Computed values

crystal, symmetry, theory, remark, maximum-to-minimum directional phonon thermal conductivity ratio at 300 K from HSE06, lowest principal lattice thermal conductivity κ_lat at T = 300 K with the HSE06 hybrid functional [W/(m K)], average lattice thermal conductivity at 300 K from the Boltzmann transport equation (HSE06) [W/(m K)]
CaRuO₄, "Pbcn, #60", Boltzmann equation in the hybrid HSE06, without scattering by spins, 1.9, 1.92, 2.71